Calculated properties

Zr2N (P-31m) / SevenNet-0 (machine-learned potential) / volume: 16.2 Å³/atom
L11 PtCu, +4.5% isotropic strain within the (11-20) plane / HSE03 / calculated band gap: 0.00 eV
ordered BeS0.5Se0.5 (P-4m2), +2% isotropic strain within the (100) plane / vdW-DF3-opt2 / volume: 16.2 Å³/atom
ordered Cd0.75Zn0.25O (P-43m) / MS-B86bl / formation energy: -0.95 eV/atom
TiMoS4 (R3m), -1.6% [1-100] uniaxial strain / r2SCAN+D3(BJ) / mean transverse strain: 0.378 %
Mn2AlB2 MAB phase / DFT (LDA) / net magnetic moment: 0.12 μB/atom
ordered InP0.8Sb0.2 (Imm2) / DFT-PBEsol / volume: 27.0 Å³/atom
SrYAl4 (F-43m) / DFT (LDA) / volume: 20.6 Å³/atom
CdHgSSe (Pmm2) / SG4 / volume: 26.8 Å³/atom
SrCo2Si2 (I4/mmm), on the lattice of SrCo2Ge2 / DFT-HSE06 / density of states within about 0.2 eV of the Fermi level: 0.210 states/eV per atom
InP (P-6m2) / RPA@r2SCAN / formation energy: 0.13 eV/atom; vs lab value: InP (F-43m): formation enthalpy -88.7 kJ/mol (298 K)
Sc4TiO8 (C2/m), -1.5% isotropic strain within the (010) plane / DFT-r2SCAN / volume: 11.9 Å³/atom
Mg2AuAg (Fm-3m) / DFT-r2SCAN / electron-phonon coupling constant λ: 0.275 / electrons' mean free path at 300 K: 22.10 nm
Li2BeSnSe4 (I-4) / DFT-r2SCAN / calculated band gap: 2.32 eV
NbMnRuIr (F-43m) / DFT-PBEsol / lowest optical phonon at the zone centre (negative if imaginary): 176.0 cm⁻¹
Rh2B (Pnnm) / PET-OMat-S (machine-learned potential) (remark: without LO-TO splitting) / highest zone-center phonon frequency: 599 cm-1